First-principles data

Y2C in P-3m1, (11-20) surface, 7.1 Å film by r2SCAN meta-GGA => surface energy 1.18 J/m^2
trigonal AsP in No. 156, two-dimensional (2D) nanosheet, 4-layer-thick film by HISS (remark: doubtful: this k-mesh is coarse for a metal) => EA 5.46 eV
hexagonal ZrTi5(10-10) in No. 189, film thickness 17.7 Å by BEEF-vdW => calculated bandgap energy 0.00 eV
hexagonal Hf2PdP2 in No. 194 by DFT (PBEsol) (remark: without LO-TO splitting) => highest Γ-point phonon frequency 429 1/cm